First-principles data

Task: estimate the DD-RSH-CAM result for Se on Hg's site in Hg4BeSe5 (space group I-4) (remark: further charges may be stable).
Answer: transition level above valence band (+2/+1) 0.24 eV, transition level below conduction band (+2/+1) 0.53 eV, transition level above valence band (+1/0) 0.29 eV and transition level below conduction band (+1/0) 0.48 eV

Task: estimate the HSE06 result for a Mg antisite on the Al site (Mg_Al) in pyrope garnet Al2Mg3Si3O12 (remark: further charges may be stable).
Answer: transition level above valence band (0/-1) 0.80 eV and transition level below conduction band (0/-1) 6.26 eV

Q: What does r2SCAN+rVV10 with HSE06 band edges give for an Ac antisite on the Cs site (Ac_Cs) in cesium actinium zirconium selenide (Cs2Ac2ZrSe6) (space group C2/m) (remark: further charges may be stable)?
A: The transition level above valence band (+2/+1) is 2.09 eV and the transition level below conduction band (+2/+1) is 0.59 eV.

Task: estimate the HSE06 result for a native S interstitial (S_i) in monoclinic Cu2SiS3 (remark: further charges may be stable).
Answer: transition level above valence band (0/-2) 1.83 eV and transition level below conduction band (0/-2) 0.63 eV

Task: estimate the HSE06 result for N on the S site (N_S) in distorted perovskite HfSrS3 (4c position, (x, y, z) = (0.48, 0.25, 0.59)).
Answer: transition level above valence band (+3/-1) 0.52 eV and transition level below conduction band (+3/-1) 1.81 eV

Task: estimate the HSE06 result for Li on the Mg site (Li_Mg) in ordered Mg0.75Hg0.25S (space group P-43m).
Answer: transition level above valence band (+1/-1) 1.02 eV and transition level below conduction band (+1/-1) 1.96 eV

Task: estimate the DD-RSH-CAM result for F on S's site in In2S3 (space group R-3c).
Answer: transition level above valence band (+1/0) 1.57 eV and transition level below conduction band (+1/0) 0.00 eV

Q: What does r2SCAN with HSE06 band edges give for a native N interstitial (N_i) in tantalum nitride (Ta3N5) (space group Cmcm)?
A: The transition level above valence band (+1/0) is 1.02 eV, the transition level below conduction band (+1/0) is 1.22 eV, the transition level above valence band (0/-1) is 2.14 eV, the transition level below conduction band (0/-1) is 0.10 eV, the transition level above valence band (-1/-3) is 2.16 eV and the transition level below conduction band (-1/-3) is 0.08 eV.